Computed values

We ran HSE06 on B at the Si position neighboring Y at the Hf position in zircon-type hafnium silicate (charge -1, spin 1/2, about Cs symmetry, nucleus: Hf with 8 O at 2.06 to 2.45 Å, 2.2 Å from the atom with the most spin) (remark: the isotropic part lacks core polarization) and found that its isotropic ¹⁷⁷Hf hyperfine coupling a is -38.5 MHz and its axial ¹⁷⁷Hf hyperfine coupling b (A∥ = a + 2b) is 2.96 MHz.
When a Zn atom (bonded to 4 O; 3.30 Å from the defect) at interstitial H (charge -1; as H on metal; nearest metals Zn at 1.6 Å, In at 1.9 Å, Zn at 2.2 Å, In at 3.2 Å and In at 3.2 Å) in amorphous indium zinc oxide with an atomic In:Zn ratio of 1:1 is calculated with r2SCAN (remark: not checked against measurements; a learned potential made the glass; usually not the lowest form at this charge; without the cell's charged background, about 0.2 eV higher per unit of positive charge; with the core hole its sign may differ), the initial-state Zn 1s binding-energy shift (relative to its element's mean in the defect-free film) is -0.01 eV and the initial-state Zn 1s binding-energy shift (relative to the same atom without the defect) is -0.13 eV.
We ran HSE06 on r²SCAN geometries on a Zn atom (bonded to 5 O; 2.30 Å from the defect) at interstitial H (charge -1; as a hydroxyl; nearest metals Zn at 2.3 Å, In at 2.6 Å, Ga at 2.8 Å, In at 2.9 Å and Zn at 3.0 Å) in non-crystalline In–Ga–Zn oxide with [In]:[Ga]:[Zn] = 5:1:3 (remark: such values missed their lab check; a learned potential made the glass; it may ionize in a larger cell; metals trap two of the electrons, and in HSE06 such forms are almost never as stable as charge +1) and found that its quadrupole coupling C_Q of ⁶⁷Zn is -11.6 MHz.
We ran harmonic transition-state theory on r²SCAN+rVV10//rev-vdW-DF2 on the surface reaction HCl(a) → Cl(a) + H(a) over Si-terminated CoSi$_2$(111) precovered by Cl at 9.9 per nm² (slab cell with a surface area of 1.12 nm²) (remark: the same calculation in rev-vdW-DF2 missed its lab check on clean surfaces' barriers; the surface itself rearranges; the layer rearranges into a lower form than its reference; the layer has a lower arrangement that the search missed; counts from the reactant's rearranged layer; may include a further rebuilding of the surface) and found that its log10 of the forward rate constant in s⁻¹ (200 °C) is -0.4, its log10 of the forward rate constant in s⁻¹ (300 °C) is 1.6 and its log10 of the forward rate constant in s⁻¹ (400 °C) is 3.0.
When the band of the O-H stretch of hydrogen-bonded OH bonded to two Al (the lower in wavenumber of 2 such; one mode per cell) on amorphous Al$_2$O$_3$ surface carrying 7.2 × 10¹⁴ OH/cm² (1.1 nm² per periodic cell) is calculated with r²SCAN+rVV10 (remark: such values missed their lab check in r2SCAN+rVV10; one small patch, and a learned potential made the glass), the harmonic wavenumber is 3428 cm-1 and the harmonic wavenumber with D in place of H is 2499 cm-1.
We ran HSE06 on Si on C's site near the interface of nitrided SiO2 on the polar faces of 4H-SiC (0.7 Å into the 4H-SiC from interface 1, the Si face, (0001), of 4H-SiC against nitrided SiO2, at a site bonded to 4 Si) (remark: one site in one model; one charge is only metastable; includes a wider rearrangement of the stack; its rebonding leaves an atom further out short of a bond; this method missed its lab check) and found that its transition level above valence band of 4H-SiC (+3/+2) is -0.64 eV, its transition level below conduction band of 4H-SiC (+3/+2) is 3.78 eV, its transition level above valence band of amorphous SiO2 (+3/+2) is 1.91 eV and its transition level below conduction band of amorphous SiO2 (+3/+2) is 5.56 eV.
We ran LAK on r²SCAN geometries on an O atom (bonded to 2 In and 1 Zn; to 2 In and 2 Zn without the defect; 1.80 Å from the defect) at interstitial H (charge +1; as a hydroxyl; nearest metals In at 2.7 Å, Zn at 2.9 Å, In at 3.0 Å, Zn at 3.0 Å and In at 3.0 Å) in non-crystalline In–Ga–Zn oxide with [In]:[Ga]:[Zn] = 2:2:1 (remark: such values missed their lab check; a learned potential made the glass; includes a lasting rearrangement of the glass) and found that its quadrupole coupling C_Q of ¹⁷O is 3.45 MHz.
When an antiparallel bilayer of GaSe-type AlS in AbbA CbbC stacking (sites lettered from the bottom, anions in capitals) is calculated with optB86b-vdW (remark: not checked against measurements), the valence band maximum relative to the vacuum above is -6.183 eV and the conduction band minimum relative to the vacuum above is -4.294 eV.
When the reaction O-SiH2(NEt2)* + H2O → O-SiH(NEt2)(OH)* + H2 (co-reactant's ligand exchange; following O-H* + SiH2(NEt2)2 → O-SiH2(NEt2)* + HNEt2; the grafted Si is bonded to one O of the surface) on α-cristobalite SiO$_2$(101) surface with 4.9 single silanol groups/nm² (A$_{cell}$ = 1.63 nm²) is calculated with HSE06-D3(BJ)//r²SCAN+rVV10 with a CCSD(T) cluster correction (remark: not checked against measurements; includes a rearrangement after desorption), the desorption energy of the gaseous product is -0.44 eV.
We ran r²SCAN ΔSCF on r²SCAN+rVV10 geometries on an O atom (in C5O5W; bonded to C; O-C 1.15 Å) of the adsorbed product of the step W(CO)6 → W(CO)5* + CO on (-111)-oriented monoclinic HfO$_2$ after surface hydroxylation (2.3 × 10¹⁴ terminal and 2.3 × 10¹⁴ bridging OH groups/cm²) (areal coverage of 0.76 per square nanometer) (remark: its lab check passed, but had no case like this; the product may have lower forms) and found that its core-level O 1s binding energy (from the vacuum level of the adsorbate-free surface, calibrated to one measured line) is 537.63 eV, its core-level O 1s binding-energy shift (relative to the substrate's own line) is 2.43 eV, its initial-state part of the O 1s shift (relative to the substrate's own line) is 1.81 eV and its final-state (screening) part of the O 1s shift (relative to the substrate's own line) is 0.62 eV.
When O_i near the a-Al$_2$O$_3$/a-InGaZn$_4$O$_7$ interface (0.7 Å into the amorphous Al2O3 from interface 1, bonded to 1 Al + 3 Zn at charge +1, bonded to 1 Al + 1 Ga + 1 Zn at charge -2) is calculated with r2SCAN (remark: one site in one model; the defect moves or rebonds away from this site; not converged with the cell's size; its depth differs with its charge; the same calculation in HSE06 missed its lab check), the effective correlation energy U (charge 0) is -0.04 eV.
When a free-standing (10-10) film of 6 cation layers cut from wurtzite (P63mc) AlN (3×2 cell, bare, doped with 1 Lu for Al per 92 Å² cell, dopants in the middle layers) is calculated with r²SCAN+rVV10 (remark: not checked against measurements), the mean change on doping in the bond vectors of cation layer 1 (counted from the surface, mean of both faces) is 0.01 Å, the mean change on doping in the bond vectors of cation layer 2 (counted from the surface, mean of both faces) is 0.03 Å and the mean change on doping in the bond vectors of cation layer 3 (counted from the surface, mean of both faces) is 0.05 Å.
When an ordered alloy with Y on 1 of 16 Ru sites in ruthenium (space group P6$_3$/mmc, #194) (electrically neutral P-6m2 cell of Ru$_{15}$Y, tensile test along [0001], fully relaxed apart from the imposed strain) is calculated with r2SCAN (remark: run without spin, though a magnetic state lies lower at the highest stress), the distance between the Ru-Ru neighbours that the load stretches most (at 12.5% tensile strain) is 3.088 Å, the distance between the Ru-Ru neighbours that the load stretches most (at 15% tensile strain) is 3.175 Å, the distance between the Ru-Ru neighbours that the load stretches most (at 17.5% tensile strain) is 3.262 Å and the distance between the Ru-Ru neighbours that the load stretches most (at 20% tensile strain) is 3.344 Å.
We ran ωB97M-V with measured sublimation enthalpies on the reaction Rh(EtCp)(CO)2(g) + 2 CH3OH(g) → Rh(s) + EtCpH(g) + 1/20 cyclo[C(CHCH3)CHCHCHCH](g) + 2 CO2(g) + 33/20 CH4(g) (EtCpH: 1-ethylcyclopentadiene) (remark: this method missed its lab check) and found that its reaction enthalpy at 298 K is -2.53 eV.
We ran DD-PBE0 on HSE06 geometries on Ge at the Zr position neighboring Si at the Zr position in monoclinic zirconia (space group P2$_1$/c, #14) (charge -1, spin 1/2, about C1 symmetry, nucleus: O with 1 Ge at 1.82 Å and 2 Zr at 2.11 to 2.18 Å, 1.82 Å from the atom with the most spin) (remark: this charge is never the stable one) and found that its isotropic ¹⁷O hyperfine coupling a is -46.6 MHz, its axial ¹⁷O hyperfine coupling b (A∥ = a + 2b) is -10.6 MHz, its quadrupole coupling eQVzz/h of ¹⁷O is -4.80 MHz and its net spin on the atom (in its Voronoi cell) is 0.063 electrons.
We ran HSE06 on r²SCAN geometries on a Zn atom (bonded to 4 O; 3.77 Å from the defect) at an O vacancy holding one H (charge -1; as H on metal; the missing O was bonded to 3 In; nearest metals In at 1.7 Å, In at 1.7 Å, In at 2.2 Å, Zn at 3.1 Å and Zn at 3.3 Å) in low-density amorphous InGaZnO$_4$ (4.75 g/cm³) (remark: such values missed their lab check; a learned potential made the glass; it may ionize in a larger cell; metals trap two of the electrons, and in HSE06 such forms are almost never as stable as charge +1) and found that its quadrupole coupling C_Q of ⁶⁷Zn is 32.2 MHz.